{"formula": "tetragonal SrSnO3", "sg": "I4/mcm", "xc": "r2SCAN meta-GGA", "remark": "doubtful: it includes the strain energy of another functional's geometry", "formation energy per atom [eV/atom]": -2.50}